crystal  space group  system  theory  result
strontium diiodide  Pbca  Te_I center (3-fold site), 1-in-16 replacement  DFT (r2SCAN)  substitutional energy 2.16 eV
Li4ScIn3Te8  C2/m  -  DFT (PBEsol)  formation energy per atom -0.66 eV/atom
RuRh2Co2Al5  Cm  Ge_Al center (next to 6 Al, 3 Co, 4 Rh and 1 Ru), 1-in-15 replacement  MACE-MPA-0 (machine-learned potential)  substitutional energy 1.07 eV
sodalite-type C4A3  -  Cu_Ca center, 1-in-8 replacement  DFT (r2SCAN)  substitutional energy 6.75 eV